| crystal | case | functional | remark | energy relative to AcB CbA stacking [meV per unit cell] |
|---|---|---|---|---|
| bilayer of ZrSSe (S-Zr-Se from the bottom) on ZrSSe (Se-Zr-S from the bottom) midway between AcB CbA and AcB AcB stacking | stacking written from the bottom layer up, anion sites capitalized | HSE06-D3(BJ) on r2SCAN+rVV10 geometries | not checked against measurements; sensitive to the layer spacing, which this method didn't relax | 4.12 |